Computed values

compound	symmetry	functional	result
Cu₂NiHf₃	Cmmm, No. 65	r²SCAN	mean Bader basin volume (Hf) 14.9 Å³; mean Bader basin volume (Ni) 18.4 Å³; mean Bader basin volume (Cu) 17.5 Å³
BaGeN₂	Cmce, No. 64	r²SCAN	mean Bader basin volume (Ba) 24.3 Å³; mean Bader basin volume (Ge) 9.4 Å³; mean Bader basin volume (N) 16.3 Å³